Calculated properties

Task: estimate the r2SCAN+rVV10 result for Hf6C5 in C2/m.
Answer: density of states within about 0.4 eV of the Fermi energy 0.210 states/eV per atom

Task: estimate the DFT (LDA) result for Ti₄Co₇Ge₆ in Im-3m (remark: doubtful).
Answer: density of states within about 0.4 eV of the Fermi energy 0.635 states/eV per atom

Q: What does DFT-PBEsol give for Ni substituting for Co in fluorite-type CoSi2 in Fm-3m (1 in 8)?
A: The density of states within about 0.4 eV of the Fermi energy is 0.331 states/eV per atom.

Task: estimate the DFT-PBEsol result for a neutral vacancy on the titanium sublattice (V_Ti) (site 3 of 4) in Ti₆CN₅ in P2/m (simulation box of 24 atoms).
Answer: density of states within about 0.4 eV of the Fermi energy 0.305 states/eV per atom

Task: estimate the DFT-PBE result for Cd substituting for In (6-fold site) in Ni3In2S2 in R-3m (1 in 8).
Answer: density of states within about 0.4 eV of the Fermi energy 0.478 states/eV per atom

Task: estimate the DFT-PBE result for WMoAgAl₅ in P4/mmm (remark: doubtful: the average over energy may be far from the value at the Fermi level itself, and can even change the other way).
Answer: density of states within about 0.4 eV of the Fermi energy 0.228 states/eV per atom

Task: estimate the optB88-vdW result for a substitutional zirconium impurity at the tantalum site (Zr_Ta) in HfTaNbC₃ in P3m1 (1 out of 4).
Answer: density of states within about 0.4 eV of the Fermi energy 0.282 states/eV per atom

Q: What does DFT-r2SCAN give for moncheite (platinum ditelluride)?
A: The density of states within about 0.4 eV of the Fermi energy is 0.332 states/eV per atom.

Q: What does DFT-r2SCAN give for a substitutional vanadium impurity at the zirconium site (site 1 of 2) in HfNbZr₂Ti₂N₆ in Pm (1 out of 4)?
A: The density of states within about 0.4 eV of the Fermi energy is 0.396 states/eV per atom, the near-EF spin polarization is 1.59 %, the net magnetic moment of the simulation cell (spin only) is 1.383 Bohr magnetons and the highest spin moment of any atom is 1.461 Bohr magnetons.

Q: What does PBE+D3(BJ) give for Sb substituting for Se in MoVS3Se in P3m1 (1 in 4)?
A: The density of states within about 0.4 eV of the Fermi energy is 0.506 states/eV per atom, the near-EF spin polarization is -14.55 % and the highest spin moment of any atom is 0.547 Bohr magnetons.

Q: What does GFN1-xTB (tight binding) give for Co substituting for Si (site 6 of 9) in SnGeCSi9 in Cm (5.56% Co)?
A: The density of states within about 0.4 eV of the Fermi energy is 0.436 states/eV per atom.

Task: estimate the DFT-PBE result for tetragonal pentatantalum trisilicide.
Answer: density of states within about 0.4 eV of the Fermi energy 0.355 states/eV per atom

Q: What does DFT-PBEsol give for a substitutional boron impurity at the carbon site (B_C) in Si₂CGe in P6₃mc (1 out of 8)?
A: The density of states within about 0.4 eV of the Fermi energy is 0.151 states/eV per atom.

Q: What does PBE+D3 give for a neutral vacancy on the carbon sublattice (V_C) (site 3 of 3) in Si₇C₃ in Cm (simulation box of 30 atoms)?
A: The density of states within about 0.4 eV of the Fermi energy is 0.190 states/eV per atom.

Task: estimate the DFT-PBEsol result for Hf₅NbC₆ in P-3m1.
Answer: density of states within about 0.4 eV of the Fermi energy 0.209 states/eV per atom

Task: estimate the DFT-PBEsol result for CoNiB in Fmmm.
Answer: density of states within about 0.4 eV of the Fermi energy 0.942 states/eV per atom, near-EF spin polarization -18.87 % and highest spin moment of any atom 0.625 Bohr magnetons

Task: estimate the DFT-r2SCAN result for a neutral vacancy on the antimony sublattice (V_Sb) in La₅Sb₃ in P6₃/mcm (simulation box of 32 atoms).
Answer: density of states within about 0.4 eV of the Fermi energy 1.026 states/eV per atom

Task: estimate the PBE+D3(BJ) result for ScNbSe₂Te₂ in Pmn2₁.
Answer: density of states within about 0.4 eV of the Fermi energy 0.420 states/eV per atom

Q: What does DFT-PBE give for a neutral Si vacancy in WGeSi in I4mm (27-atom cell)?
A: The density of states within about 0.4 eV of the Fermi energy is 0.361 states/eV per atom.

Q: What does DFT-r2SCAN give for a neutral Hf vacancy (next to 4 I and 4 Si) in Hf2Si2PI in P4mm (24-atom cell)?
A: The density of states within about 0.4 eV of the Fermi energy is 0.301 states/eV per atom.

Q: What does DFT-PBEsol give for a neutral vacancy on the titanium sublattice (V_Ti) (site 2 of 2) in Ti₂HfCN₂ in Imm2 (simulation box of 30 atoms)?
A: The density of states within about 0.4 eV of the Fermi energy is 0.269 states/eV per atom.

Q: What does AM05 give for a substitutional sulfur impurity at the nitrogen site (S_N) (next to 4 Mo and 2 W) in WMoN₂ in Pmm2 (S doping level: 25%)?
A: The density of states within about 0.4 eV of the Fermi energy is 0.537 states/eV per atom.

Task: estimate the DFT-PBE result for W substituting for Ti (next to 1 C and 5 N) in Ti5C2N3 in I4/mmm (20% W).
Answer: density of states within about 0.4 eV of the Fermi energy 0.414 states/eV per atom

Q: What does DFT-PBE give for InGaPSb in P3m1 (biaxially strained by +2% in the ordered crystal's own (0001) plane)?
A: The density of states within about 0.4 eV of the Fermi energy is 0.162 states/eV per atom.